beta-silicon nitride, defect pair of the nitrogen vacancy and phosphorus at the silicon position, on the N site with 3 Si neighbours at a mean 1.74 Å, net spin 0 μB at charge -2 and 1 μB at charge -3 / DD-r²SCAN (remark: a lower electronic state was found; it has rearranged away from the named sites; such barriers missed their lab check, and real ones can be far lower) / classical electron-capture energy barrier from the crossing of the configuration-coordinate curves, initial charge -2: 0.33 eV / E_b (Marcus), electron capture, q = -2: 0.16 eV
gas-phase abstraction Ru(CH2CHCH2)2(cod) + H → Ru(cyclo[CH2CH2CHCHCH2CHCHCH])(CH2CHCH2)2 + H2, cod: 1,5-cyclooctadiene / PBE0-D3(BJ)//ωB97X-D3(BJ) (remark: the same calculation in ωB97M-V missed its lab check on activation energies) / Δ‡H at 298 K (doublet PES, referenced to separated reactants): 0.4 kJ/mol
amorphous In-Zn oxide (In:Zn = 1:5), O atom (neighbours Zn at 1.84 Å (which has 4 O), Zn at 1.98 Å (4 O), Zn at 2.05 Å (5 O), In at 2.16 Å (6 O)), defect-free, quenched sample 3, 1 eV broadening, energy scale calibrated to ZnO's measured peak / r²SCAN with a full core hole (remark: such values missed their lab check; a learned potential made the glass) / photon energy at which the O K-edge absorption cross section first reaches 0.25 Mb: 531.95 eV / intensity-weighted mean energy of the O K-edge absorption (528–548 eV): 538.96 eV / location of the 1st of 4 maxima in the O K-edge absorption cross-section: 533.7 eV / energy position of oxygen K-edge XANES peak 2 of 4: 537.6 eV / photon energy at the 3rd of 4 O K-edge absorption maxima: 540.9 eV / location of the 4th of 4 maxima in the O K-edge absorption cross-section: 545.2 eV
anatase TiO2 (I41/amd), Mn on Ti's site, net spin 3 μB at charge 0 and 4 μB at charge -1 / DD-r²SCAN (remark: the host also self-traps holes; such values missed their lab check) / vertical transition energy for radiative hole capture, initial charge state -1: 1.39 eV / Franck-Condon photoionization energy for hole release from charge 0: 3.59 eV
bare Ru(0001), band of the antisymmetric C-H stretch of CH3 bonded to N (the 2nd highest in wavenumber of 3 such; 7 modes per cell) at the reacting site after the step Ta(NMe2)5 → Ta(NMe2)4* + NMe2*, 1.0 nm² cell / r²SCAN+rVV10 (remark: not checked against measurements; the product may have lower forms) / integrated IR absorption intensity per cell, polarised along the surface normal: 30 km/mol
trigonal divanadium nitride (P-31m, #162), fluorine diffusing interstitially / RPBE on rescaled r²SCAN geometries (remark: not checked against measurements; reaching this path from the most stable site may cost more) / migration energy for three-dimensional diffusion excluding zero-point energy: 1.85 eV / activation energy for three-dimensional migration including r2SCAN zero-point energy: 1.87 eV
amorphous GaZnO_x (Ga/Zn = 1/1), O atom (bonded to 2 Ga and 2 Zn; 2.80 Å from the defect) at an O vacancy holding one H (charge -1; as H on metal; the missing O was bonded to 2 Ga and 2 Zn; nearest metals Ga at 1.7 Å, Zn at 2.1 Å, Ga at 2.3 Å, Zn at 2.4 Å and Zn at 2.8 Å) / r2SCAN (remark: not checked against measurements; a learned potential made the glass; it may ionize in a larger cell; metals trap two of the electrons; without the cell's charged background, about 0.2 eV higher per unit of positive charge; with the core hole its sign may differ) / ΔE_B(O 1s, initial state) with respect to the pristine-film O average: 0.18 eV / O 1s binding energy shift without final-state effects, relative to the same atom in the absence of the defect: 0.05 eV
(0001) LaF3 surface, ligand transfer F* + AlCl(CH3)2 → CH3* + AlFCl(CH3), which hands CH3 to a top La atom (originally bonded to 9 F; already with 1 CH3 in place of as many F), 1.33 nm² cell / RPBE//r²SCAN+rVV10 (remark: not checked against measurements; the ligand ends on another atom) / ΔE (separated reactants → separated products): 1.12 eV / E_des(product): 0.17 eV